First-principles data

HISS gives an O vacancy with added 2 H near the interface of SiO2 on 4H-SiC(11-20) (0.6 Å into the amorphous SiO2 from interface 1) (remark: one site in one model; one charge is only metastable; the same calculation in HSE06 missed its lab check) a thermodynamic transition level ε(-1/-2) relative to the 4H-SiC valence band maximum of 3.93 eV.